{"compound": "amorphous SiO2 with 4.1 OH/nm²", "system": "reaction O-H* + (O)2ZrCl2* → (O)3ZrCl* + HCl (later ligand exchange; following O-H* + ZrCl4 → O-ZrCl3* + HCl and then O-H* + O-ZrCl3* → (O)2ZrCl2* + HCl; the grafted Zr is bonded to two O and one OH of the surface), surface supercell of 1.45 nm²", "method": "RPBE//r²SCAN+rVV10", "remark": "r2SCAN+rVV10 missed its lab check on barriers; one patch of a glass that a learned potential made", "activation energy [eV]": 0.87, "backward barrier from the adsorbed products [eV]": 0.19, "overall energy barrier including desorption (largest rise from any state to a later one) [eV]": 0.87}
{"compound": "Si(001)-(2×1) with all other surface sites capped by Br", "system": "reaction SiH4(g) → SiH3* + H* (dissociative adsorption) at the two atoms of one dimer (bare Si and bare Si), surface supercell of 2.36 nm²", "method": "HSE06-D3(BJ)//r²SCAN+rVV10", "remark": "r2SCAN+rVV10 missed its lab check on barriers", "barrier height referenced to the adsorbed state [eV]": 0.24, "ΔETS with reactants at infinite separation as reference [eV]": -0.46, "ΔE‡_rev [eV]": 2.03, "max(Ej − Ei) over all states i and later states j of the reaction path [eV]": 0.24}